Simulation summary

Crystal	Case	Theory	Remark	n-SBH shift relative to the undoped interface [eV]
P in place of Si at the interface of Pt2Si(001) on Si(001)	1.69×10¹⁴ per cm²	HSE06 hybrid DFT	the Fermi level reaches a band edge; an idealized interface; the same calculation in r2SCAN failed its lab check	-0.30